DFT results

Compound, System, Theory, Remark, "Eth (thermochemical, 0 K) [eV]"
the gas-phase dissociative electron attachment e⁻ + Si2H5 → SiH2 + SiH3⁻, -, CCSD(T)//ωB97X-D3(BJ), not checked against measurements, 1.01
gas-phase ion-pair dissociation e⁻ + CBrI2 → CI2⁺ + Br⁻ + e⁻, -, ωB97M-V//ωB97X-D3(BJ), not checked against measurements, 7.41
OAc⁻ + Fe(OAc) fragmentation channel in DEA to gaseous Fe(OAc)2, -, r2SCAN-D4//ωB97X-D3(BJ), not checked against measurements; a ground state's spin is unsure, 1.64
gas-phase DEA channel AuCl(N2) + e⁻ → AuCl⁻ + N2, -, r2SCAN-D4//ωB97X-D3(BJ), not checked against measurements, -0.79
the gas-phase dissociative ionization e⁻ + NiCl2(thf) → NiCl(thf) + Cl⁺ + 2 e⁻, thf: tetrahydrofuran, ωB97M-V//ωB97X-D3(BJ), not checked against measurements; the double hybrid and the other functionals disagree, 16.36
InF + H⁻ channel of DEA to gaseous InHF, -, r2SCAN-D4//ωB97X-D3(BJ), not checked against measurements, 0.17
gas-phase ion-pair dissociation e⁻ + TiCl3(OAc) → TiCl2(OAc)⁺ + Cl⁻ + e⁻, -, B2GP-PLYP-D3(BJ)//ωB97X-D3(BJ), not checked against measurements, 7.69
gas-phase DEA channel YCl3(OH2) + e⁻ → YCl3⁻ + H2O, -, PBE0-D3(BJ)//ωB97X-D3(BJ), not checked against measurements, -0.40
gas-phase dissociative ionization e⁻ + YCl2(OMe) → YCl2⁺ + OCH3 + 2 e⁻, -, CCSD(T)//ωB97X-D3(BJ), not checked against measurements, 11.80
the gas-phase ion-pair formation e⁻ + OsOF → OsO⁺ + F⁻ + e⁻, -, ωB97M-V//ωB97X-D3(BJ), not checked against measurements; a ground state's spin is unsure, 11.14
gas-phase electron-impact dissociative ionization e + GeF4(OH2) → GeF4⁺ + H2O + 2e, -, r2SCAN-D4//ωB97X-D3(BJ), not checked against measurements, 14.65
the gas-phase dissociative ionization e⁻ + GaH3(py) → GaH2(py) + H⁺ + 2 e⁻, py: pyridine, B2GP-PLYP-D3(BJ)//ωB97X-D3(BJ), not checked against measurements, 17.04